gas-phase dissociative ionization e⁻ + MoCl2(PMe3) → MoCl2 + PMe3⁺ + 2 e⁻ by PBE0-D3(BJ)//ωB97X-D3(BJ) (remark: not checked against measurements) -> thermochemical onset at 0 K 9.48 eV